| formula | symmetry | case | method | calculated band gap [eV] | observed |
|---|---|---|---|---|---|
| SrPbLaTaO<sub>6</sub> | Cm, monoclinic | - | DD-PBE0 | 4.7 | - |
| NaScO<sub>2</sub> | P6<sub>3</sub>/mmc, hexagonal | - | DD-PBE0+SOC | 6.8 | - |
| Pb<sub>2</sub>TiNbO<sub>6</sub> | P4/mmm, tetragonal | - | HSE06 | 0.0 | - |
| MgCd2Se3 | P63mc | - | evGW0@PBEsol | 2.0 | - |
| AlGaN<sub>2</sub> | R3m, rhombohedral | -1.6% isotropic strain within the (0001) plane | M06-HF | 9.8 | - |
| CaGe | Cmcm, orthorhombic | +3% isotropic strain within the (001) plane | r²SCAN | 0.0 | - |
| Mg<sub>4</sub>Si<sub>3</sub>GeN<sub>8</sub> | P1, triclinic | -1.2% uniaxial deformation along [010] | PBE0 | 6.0 | - |
| rock-salt TiC | Fm-3m | +1% uniaxial strain along [110] | WC | 0.0 | - |
| La<sub>6</sub>MoS<sub>12</sub> | R-3, rhombohedral | - | BLYP | 0.5 | - |
| CaGa2O4 | P21/m | - | HSE06 | 5.2 | - |
| In5AlSb6 | R3 | - | PBE0 | 1.2 | - |
| Mg<sub>4</sub>IrPtAl<sub>2</sub> | P-6m2, hexagonal | - | vdW-DF-cx | 0.0 | - |
| GaAlSb<sub>2</sub> | Pmn2<sub>1</sub>, orthorhombic | - | DD-PBE0 | 0.9 | - |
| CdSc<sub>4</sub>Zr | P4/mmm, tetragonal | - | HISS | 0.0 | - |
| SnSi<sub>2</sub> | P3m1, trigonal | +2.4% isotropic strain within the (0001) plane | HSE06 | 0.5 | - |
| BaSrCdTeO<sub>6</sub> | Cm, monoclinic | - | HSE06 | 3.3 | - |
| InAl2P2Sb | P3m1 | +2.4% biaxial strain in the (0001) plane | vdW-DF2 | 0.0 | - |
| AlMo<sub>4</sub> | I4/m, tetragonal | - | HSE06 | 0.0 | - |
| In<sub>2</sub>Al<sub>5</sub>Sb<sub>4</sub>As<sub>3</sub> | R3m, rhombohedral | - | LC-ωPBE+SOC | 5.3 | - |
| Pd<sub>2</sub>Cu<sub>3</sub> | C2/m, monoclinic | - | r²SCAN | 0.0 | - |
| infinite-layer CaCuO<sub>2</sub> | - | +1.5% strain along [110], no Poisson relaxation | HSE06 | 0.0 | unstrained CaCuO2 (P4/mmm): band gap = 1.5 eV |
| Ge3Se2S | P-1 | - | ωB97X | 3.5 | - |
| SrMgAu<sub>2</sub>Sn | I-4m2, tetragonal | - | PBEsol | 0.0 | - |
| Zr3N2 | R-3m | -2.4% uniaxial strain along [1-100] | HSEsol | 0.0 | - |